Compound	Symmetry	Case	lab value	Functional	Result
nickel indium nitride Ni3InN	Pm-3m	-	-	isotropic Eliashberg theory in PBEsol	superconducting temperature by isotropic Eliashberg theory 0.0 K
cotunnite-type SrCl2	-	gap: HSE06, wavelength: 589, thickness: 500	-	an independent-particle absorption spectrum (r²SCAN+rVV10, shifted to HSE06's gap)	Abbe number 48.8
strontium iodide SrI2	Fm-3m	-	SrI2 (Pbca): density 4.42 g/cm³, cohesive energy 3.23 eV per atom (heats of formation)	r²SCAN+rVV10	density 4.48 g/cm³; energy above competing phases 53 meV/atom; cohesive energy 3.51 eV/atom
yttrium copper oxide YCuO3	P63/mmc	-	-	r²SCAN+rVV10	volume 12.1 Å³ per atom
CaGeS2	P21/m	-	-	r²SCAN	density 2.79 g/cm³; energy above competing phases 45 meV/atom; cohesive energy 4.33 eV/atom
TlInS2	I-42d	-	-	r²SCAN	mean electron mass 0.96 electron masses
LiB13C2	Imma	-	-	r²SCAN	energy of formation -0.20 eV per atom
scheelite-type CaSeO4	-	-	-	HSE	computed least direct gap 5.86 eV
scandium hafnium titanium nitride Sc2Hf3Ti7N12	Cmmm	-	-	r²SCAN	density 7.53 g/cm³; energy above competing phases 47 meV/atom; cohesive energy 6.84 eV/atom; states at Fermi level 0.35 per eV per atom
NaCa2N	P-3m1	-	-	DFT-LDA	density 1.97 g/cm³; states at Fermi level 0.35 per eV per atom
Be3B2C4N4	C2	-	-	r²SCAN+rVV10	density 1.68 g/cm³; energy above competing phases 962 meV/atom; cohesive energy 5.67 eV/atom
cesium copper oxide CsCuO	Cmcm	-	-	DD-r²SCANH with spin-orbit coupling	excess of the least direct gap over the band gap by DD-r2SCANH 0.02 eV
Ca2(O2)F2	P-3m1	gap: HSE06, wavelength: 589, thickness: 500	-	r²SCAN with independent particles and HSE06's gap, at 589 nm	refractive index at 589 nm, if that lies below the direct gap 1.58; birefringence at 589 nm, if that lies below the direct gap 0.076
PbTeO3	P21/c	-	-	rev-vdW-DF2	computed band gap 2.37 eV
intermetallic Pd4HgPb7	P-43m	-	-	r²SCAN	net moment 0.00 μB per atom
Na2TlSbS4	P-421c	-	-	r²SCAN+rVV10	net moment 0.00 μB per atom
intermetallic Os2MnAl	Fm-3m	-	-	r²SCAN	energy of formation -0.33 eV per atom
Cs3Ca2H4F3	I4/mmm	-	-	HSE	computed least direct gap 4.77 eV
Na3Sc(BO3)2	P312	-	-	r²SCAN	density 2.73 g/cm³; cohesive energy 5.65 eV/atom
Pb4Te3S	Pm-3m	-	-	r²SCAN+rVV10	density 7.96 g/cm³; energy above competing phases 63 meV/atom; cohesive energy 3.35 eV/atom
lanthanum beryllium silicide La2BeSi3	P-6m2	-	-	r²SCAN	energy of formation -0.69 eV per atom
nickel gallium silicide Ni4Ga3Si	R3	-	-	r²SCAN	density 8.22 g/cm³; energy above competing phases 36 meV/atom; cohesive energy 4.40 eV/atom; states at Fermi level 0.24 per eV per atom
cesium molybdenum oxide Cs4MoO5	C2	-	-	r²SCAN	density 5.00 g/cm³; energy above competing phases 12 meV/atom; cohesive energy 4.23 eV/atom
Sc2NiAs	Amm2	(001) surface, no spin	-	r²SCAN	surface energy 1.23 J/m²
LiSbSe2	C2/c	-	-	HSE	computed band gap 0.33 eV
AlBS3	Cc	-	-	r²SCAN	density 2.46 g/cm³; energy above competing phases 78 meV/atom; cohesive energy 4.52 eV/atom
Ag2BaGeSe4	I222	-	band gap 1.57 eV (orthorhombic)	HSE	computed band gap 1.02 eV
Sc2RuAg3	P4/mmm	-	-	r²SCAN	energy of formation -0.36 eV per atom
calcium aluminum nitride CaAl2N2	P63/mmc	-	-	r²SCAN	energy of formation -1.15 eV per atom
barium aluminum lead hydride BaAlPbH	P3m1	-	-	r²SCAN+rVV10	volume 24.8 Å³ per atom
cesium lithium fluoride CsLiF2	C2/c	-	-	r²SCAN	quadrupole resonance frequency of ⁷Li 0.050 MHz; quadrupole coupling of ⁷Li 0.099 MHz
iridium platinum boride IrPt2B3	C2/m	-	-	time-dependent LDA	main peak of electron energy loss by TDDFT 29.9 eV